We ran PBEsol on a single O atom adsorbed on Ta(110) (remark: the same calculation in r2SCAN+rVV10 missed its lab check on barriers) and found that its hopping diffusion barrier in the easiest direction is 0.548 eV. When a single Cu adatom on fcc Co(100) is calculated with r2SCAN+rVV10 (remark: this method missed its lab check on barriers), the hopping diffusion barrier in the easiest direction is 0.443 eV. We ran PBEsol on an isolated Cu adatom on Cu(111) with 0.25 ML of Mo substituted into the surface layer (remark: not checked against measurements; the added element's arrangement is assumed) and found that its hopping diffusion barrier in the easiest direction is 0.210 eV and its barrier for exchange with a surface atom is 0.584 eV. We ran PBEsol on a single Co adatom on 1 ML pseudomorphic Ag/Ru(0001) (remark: not checked against measurements; the added element's arrangement is assumed) and found that its hopping diffusion barrier in the easiest direction is 0.069 eV. We ran HSE06//r2SCAN+rVV10 on a single adatom of Mo on a one-layer-thick MoTe2 sheet (remark: the same calculation in r2SCAN+rVV10 missed its lab check on barriers; the adatom is metastable, as it's lower once it enters or rearranges the surface; functionals disagree on its spin) and found that its hopping diffusion barrier in the easiest direction is 0.159 eV. We ran r2SCAN+rVV10 on a single Mo adatom on bare CoSi2(111), ending in a Si-Co-Si trilayer (remark: this method missed its lab check on barriers) and found that its hopping diffusion barrier in the easiest direction is 2.490 eV. When a single Cu adatom on W(110) with Ge in a quarter of its top layer is calculated with r2SCAN+rVV10 (remark: not checked against measurements; the added element's arrangement is assumed), the hopping diffusion barrier in the easiest direction is 0.589 eV and the barrier for exchange with a surface atom is 0.413 eV. When a single Co adatom on 4H-SiC(0001), with one H on each top Si atom is calculated with PBEsol (remark: the same calculation in r2SCAN+rVV10 missed its lab check on barriers), the hopping diffusion barrier in the easiest direction is 0.908 eV. When a single Ir adatom on Rh(111) under 1.5% of biaxial tension is calculated with r2SCAN+rVV10 (remark: not checked against measurements; functionals disagree on its spin; the slab's magnetism may be an artefact), the hopping diffusion barrier in the easiest direction is 0.228 eV. We ran RPBE on a single Mo adatom on a pseudomorphic Ag overlayer two atomic layers thick on Mo(110) (remark: not checked against measurements; a lower site may have been missed; the added element's arrangement is assumed) and found that its hopping diffusion barrier in the easiest direction is 0.094 eV and its barrier for exchange with a surface atom is 0.385 eV. We ran PBEsol on a single platinum adatom on a bare AlN(10-10) surface (remark: the same calculation in r2SCAN+rVV10 missed its lab check on barriers) and found that its hopping diffusion barrier in the easiest direction is 0.645 eV and its hopping diffusion barrier in the second easiest direction is 1.578 eV. When a single Rh adatom on bare wurtzite ZnO(10-10) is calculated with r2SCAN+rVV10 (remark: this method missed its lab check on barriers), the hopping diffusion barrier in the easiest direction is 0.309 eV and the hopping diffusion barrier in the second easiest direction is 0.896 eV. We ran r2SCAN+rVV10 on S/graphene (single adatom) (remark: this method missed its lab check on barriers) and found that its hopping diffusion barrier in the easiest direction is 0.314 eV. We ran r2SCAN+rVV10 on a single B adatom on bare TiN(100) (remark: this method missed its lab check on barriers) and found that its hopping diffusion barrier in the easiest direction is 1.302 eV. When a single Mo atom adsorbed on Nb(100) is calculated with r2SCAN+rVV10 (remark: this method missed its lab check on barriers), the hopping diffusion barrier in the easiest direction is 1.219 eV. We ran rev-vdW-DF2 on a single adatom of Mn on a one-layer-thick MoS2 sheet (remark: the same calculation in r2SCAN+rVV10 missed its lab check on barriers; assumes that the spin changes freely along the path; functionals disagree on its spin) and found that its hopping diffusion barrier in the easiest direction is 0.453 eV.